Calculated properties

Formula	Symmetry	Functional	Result
NbTiC	#59	r²SCAN	ρ$_{calc}$ 6.232 g cm⁻³; average nearest-neighbor distance 2.133 Å; lattice parameter a 3.089 Å; cell parameter along the b axis 4.253 Å; lattice constant c 6.198 Å; mean distance d$_{avg}$ of the 2 nearest atoms from the Nb site 2.163 Å
BGa$_{2}$As$_{2}$Sb	#156	r²SCAN	ρ$_{calc}$ 5.497 g cm⁻³; average nearest-neighbor distance 2.298 Å; lattice parameter a 3.905 Å; lattice constant c 9.649 Å; mean distance d$_{avg}$ of the 4 nearest atoms from the B site 2.299 Å
NaLiSrSe$_{2}$	#156	r²SCAN	ρ$_{calc}$ 3.551 g cm⁻³; average nearest-neighbor distance 2.837 Å; average distance between Li and its 4 nearest neighbours 2.783 Å; average distance between Na and its 4 nearest neighbours 2.785 Å
W$_{2}$PtIr	#38	r²SCAN	ρ$_{calc}$ 20.70 g cm⁻³; average nearest-neighbor distance 2.736 Å; lattice parameter a 4.498 Å; cell parameter along the b axis 5.569 Å; lattice constant c 9.669 Å; mean distance d$_{avg}$ of the 12 nearest atoms from the Ir site 2.781 Å
Ca$_{6}$Ge$_{2}$O	#225	HSE06	ρ$_{calc}$ 3.013 g cm⁻³; average nearest-neighbor distance 2.592 Å; lattice parameter a 9.603 Å; mean distance d$_{avg}$ of the 12 nearest atoms from the Ge site 3.395 Å
MgAl$_{2}$SeS$_{2}$Te	#1	r²SCAN	ρ$_{calc}$ 3.232 g cm⁻³; average nearest-neighbor distance 2.365 Å; lattice parameter a 5.691 Å; cell parameter along the b axis 5.927 Å; lattice constant c 6.575 Å; mean distance d$_{avg}$ of the 4 nearest atoms from the Al site 2.386 Å
HfSe	#187	r²SCAN	ρ$_{calc}$ 11.12 g cm⁻³; average nearest-neighbor distance 2.712 Å; lattice parameter a 3.510 Å; lattice constant c 3.604 Å; mean distance d$_{avg}$ of the 6 nearest atoms from the Hf site 2.712 Å
Mg5CdS6	C2/m	HSE06	ρ$_{calc}$ 3.272 g cm⁻³; average nearest-neighbor distance 2.588 Å; lattice parameter a 6.425 Å; cell parameter along the b axis 11.12 Å; lattice constant c 6.423 Å; angle between the a and c axes of the conventional cell 109.5 °